Computed values

Crystal, Functional, Remark, Formation energy per atom [eV atom⁻¹]
amorphous Si71Al21Mg8 oxide, r²SCAN, a learned potential made the glass, -2.935
amorphous Ge0.18Si0.1Se0.511S0.209, r2SCAN+D3, a learned potential made the glass, -0.257
"amorphous LaSiScOxNy (La:Si:Sc = 37:36:27, O:N = 69:31)", r²SCAN, a learned potential made the glass, -2.810
amorphous Si0.45Y0.39Al0.08Sc0.08O1.725, r²SCAN, a learned potential made the glass, -3.350
"amorphous SiAlOxNy (Si:Al = 84:16, O:N = 81:19)", r²SCAN, a learned potential made the glass, -2.513
amorphous Si0.88Ta0.12O2.06, r²SCAN, a learned potential made the glass, -2.923
amorphous Ge0.19Si0.12Te0.352Se0.338, r2SCAN+D3, a learned potential made the glass, -0.125
amorphous Si85Sc15 oxide, r²SCAN, a learned potential made the glass, -2.991
amorphous Ge38Si16S29.4Te16.6, r2SCAN+D3, a learned potential made the glass, -0.133
amorphous Si0.12Sb0.11Te0.77, r2SCAN+D3, a learned potential made the glass, 0.040
"amorphous MgSiTaOxNy (Mg:Si:Ta = 45:40:15, O:N = 92:8)", r²SCAN, a learned potential made the glass, -2.769
amorphous Al68Si27Y5 oxide, r²SCAN, a learned potential made the glass, -3.083
amorphous Ge0.08Si0.16Se0.266S0.494, r2SCAN+D3, a learned potential made the glass, -0.325
amorphous Si0.66Ta0.34O2.17, r²SCAN, a learned potential made the glass, -2.917
amorphous Ge24Sb17Si14Se22.5Te22.5, r2SCAN+D3, a learned potential made the glass, -0.033
amorphous Al0.48Si0.4La0.12O1.7, r²SCAN, a learned potential made the glass, -3.121